Computed values

formula; space group; method; V/N [Å3/atom]
ordered Sr2Si0.5Ge0.5O4; #65; rSCAN; 12.5
ordered Sr3In0.5Al0.5; #139; r2SCAN meta-GGA; 44.0
AlSc4SeS2; #10; DFT (PBEsol); 18.7
Ni2Pt5Fe3; #10; BEEF-vdW; 14.0
Zn3Y6SiGe2; #12; DFT (PBEsol); 21.4
Sr2In3Bi2; C2/m; DFT (PBEsol); 31.1
MoTa2ZrC3; #8; PET-MAD-S 1.6 (machine-learned potential); 12.4
Ti5W; Cmmm; WC; 16.5
Sc6Cd5Si; Cmmm; HISS; 21.1
Cd8O5SeTe2; #25; DFT (PBEsol); 20.7
CaAlSi; I41md; r2SCAN meta-GGA; 22.0
Ir2Ca3Sr2; #2; r2SCAN meta-GGA; 29.3
In4AuSb; #166; r2SCAN meta-GGA; 27.4
SnGeSi5C3; #8; PET-MAD-S 1.6 (machine-learned potential); 15.0
FeSi; Pm-3m; MACE-MPA-0 (machine-learned potential); 10.2
InScSr; #129; DFT (PBEsol); 31.1